DFT results

With DFT (PBEsol), we obtain for Mg₃Zn₂Se₅ (I4̄m2, No. 119) a hole eff. mass (directional harmonic avg.) of 0.451 m₀, a shear modulus (VRH average) of 19.04 GPa, a Hill Young's modulus E_H of 51.08 GPa, an elastic stiffness constant C11 of 86.57 GPa and an elastic stiffness constant C12 of 27.83 GPa.